Simulation summary

Task: estimate the rVV10 result for In3GaSe4 in R3m, No. 160 (+1.5% (0001) biaxial strain).
Answer: calculated E_gap 0.00 eV